Calculations on Sr on Hf's site next to interstitial Li in monoclinic HfO2 (P21/c) (charge 0, spin 1/2, about C1 symmetry, nucleus: Sr with 7 O at 2.27 to 2.52 Å, part of the defect, 4.43 Å from the atom with the most spin) with HSE06 (remark: this charge is never the stable one) yield a ⁸⁷Sr quadrupolar coupling constant C_Q of 80.9 MHz, a η of 0.85, a net unpaired spin inside the atomic Voronoi polyhedron of 0.010 electrons, a spin-up minus spin-down s occupation in the atom's PAW sphere of 0.003 electrons, a N_p↑ − N_p↓ in the atom's PAW sphere of 0.005 electrons and a N_d↑ − N_d↓ in the atom's PAW sphere of 0.005 electrons.